When Sc3MgO [Pm-3m] is calculated with r²SCAN, the shear modulus is 68 GPa and the Young's modulus is 162 GPa. We ran GGA-PBEsol on Ca4Bi3Sb [No. 156] and found that its shear modulus is 17 GPa and its Young's modulus is 44 GPa. When ZrTaB4 [P6/mmm] is calculated with r²SCAN, the shear modulus is 230 GPa and the Young's modulus is 541 GPa. We ran r²SCAN on Pd7In3 [No. 12] and found that its shear modulus is 49 GPa and its Young's modulus is 133 GPa. When Ti2PtBe2 [No. 127] is calculated with r²SCAN, the shear modulus is 116 GPa and the Young's modulus is 283 GPa. When TiTa3C2 [No. 14] is calculated with r²SCAN, the shear modulus is 127 GPa and the Young's modulus is 326 GPa. We ran GGA-PBEsol on ScTi14Re5OsB18 [Amm2] and found that its shear modulus is 183 GPa and its Young's modulus is 443 GPa. We ran r²SCAN on Nb2CuSi2 [Immm] and found that its shear modulus is 111 GPa and its Young's modulus is 281 GPa.